When the (101)[010] symmetric tilt grain boundary in β-Sn is calculated with r²SCAN (remark: this method missed its lab check; r2SCAN puts another bulk phase lower; may depend on the cell's size; sensitive to the k-points), the BFV (boundary free volume per unit area) is -0.05 Å.

We ran rev-vdW-DF2//r2SCAN+rVV10 on the reaction Hf(NH2)4* → Hf vacancy + Hf(NH2)4(g) at a top Hf atom (originally bonded to 6 F) on (100) HfF4 surface (simulation cell with a 1.52 nm² cross-section parallel to the surface) (remark: not checked against measurements) and found that its energy change on desorption of the etch product is 3.94 eV.

When the gas-phase proton-transfer reaction WCl4I2 + HI → WCl3I3 + HCl is calculated with r2SCAN-D4//ωB97X-D3(BJ) (remark: the same calculation in ωB97M-V missed its lab check on transition metals' reaction enthalpies), the enthalpy of reaction at 298 K is 25.8 kJ/mol.

When the etch step CH2F2(g) → CH2F (on 1 S) + F (on 1 Zn) (CH2F2 breaking its C-F bond) on zb-ZnS(110), bare (simulation cell with a 1.22 nm² cross-section parallel to the surface) is calculated with transition-state theory on rev-vdW-DF2//r2SCAN+rVV10 (remark: not checked against measurements), the log10 of the gas-surface reaction rate per open site in s⁻¹ at 1 Torr and 25 °C, gas phase as the initial state is -14.7, the log10 of the gas-surface reaction rate per open site in s⁻¹ at 1 Torr and 250 °C, gas phase as the initial state is -7.6, the log10 of the gas-surface reaction rate per open site in s⁻¹ at 1 Torr and 600 °C, gas phase as the initial state is -3.7, the log10 k_ads→TS (s⁻¹) at 25 °C, adsorbed state as reactant is -8.5, the log10 k_ads→TS (s⁻¹) at 250 °C, adsorbed state as reactant is 0.3 and the log10 k_ads→TS (s⁻¹) at 600 °C, adsorbed state as reactant is 4.9.